[r2SCAN] NbTaS (P4/nmm): bulk modulus = 74 GPa
[an optimally tuned hybrid (PBE-based)] BPH (Cm): calculated smallest vertical gap minus fundamental gap at the optimally tuned hybrid level = 0.09 eV, tuned short-range Hartree–Fock exchange fraction = 25.6 %, WF spread Ω for the orbital used to tune the hybrid = 2.76 Å²
[r2SCAN] Sr2As7I(111) surface (P2_13): surface energy σ = 0.32 J/m²
[r2SCAN] BaMgO2 (P3121): r2SCAN-calculated ε_inf = 3.40
[r2SCAN] Al4BiAg3O12 (Im-3): volumetric mass density = 7.00 g/cm3, E_hull (compound itself excluded from the hull) = 40 meV per atom, atomization energy per atom = 4.82 eV atom⁻¹
[HSE06] BaSi4O9 (Ama2): calculated Eg^dir = 6.74 eV, volumetric mass density = 3.10 g/cm3, E_hull (compound itself excluded from the hull) = 20 meV per atom
[r²SCAN+rVV10] GaAl3O6 (R3): ΔEf = -3.06 eV atom⁻¹
[r2SCAN] Ti9Mg6N16(24-1) surface (P2): surface energy σ = 1.12 J/m²
[r2SCAN] ZrAgCsSeS2 (P2_1/m): V/N = 27.1 Å3/atom
[r2SCAN] hexagonal La2O3 (P-3m1), (01-11) surface: VBM depth below vacuum = 5.01 eV
[r2SCAN] aktashite (Hg3Cu6As4S12), (01-12) face (remark: may be polar): surface energy σ = 0.32 J/m²
[r2SCAN] AlW4Zr (P4/nmm): volumetric mass density = 13.92 g/cm3, E_hull (compound itself excluded from the hull) = 153 meV per atom, atomization energy per atom = 6.89 eV atom⁻¹, density of states at the Fermi energy = 0.60 per eV per atom
[r²SCAN+rVV10] GeSi4H2Br (C2/m): ΔEf = -0.09 eV atom⁻¹
[r2SCAN] rock-salt thorium mononitride(311) surface (Fm-3m): surface energy σ = 1.54 J/m²
[r²SCAN+rVV10] WErHoB6 (Pbam): G-modulus = 200 GPa, elastic modulus (E) = 461 GPa
[PBE0] Ba4SrO5 (I4/m): V/N = 20.4 Å3/atom